DFT (r2SCAN) run on orthorhombic Ir3 La2 Sn5 in Cmc2₁, No. 36 finished: ρλ along the worst axis = 58.0 ×10⁻¹⁶ Ω m²